Within r²SCAN, a (11-20)-oriented surface of K-Ag-In compound KAg2In3 (space group P6/mmm, #191) is found to have a surface energy of 0.47 J/m2.

Within r²SCAN, a (301)-oriented surface of V-phase Nb4Ni4Si7 (without spin polarization) is found to have a surface energy of 2.08 J/m2.

Cu3AsTe4 (space group P-43m, #215) was studied in r²SCAN, where its volume equals 26.5 Å³/atom.

Within GGA-PBEsol, La11Rh4In9 (space group Cmmm) is found to have a density of 7.77 g/cm³, an energy above competing phases of -30 meV/atom and a states at Fermi level of 0.82 per eV per atom.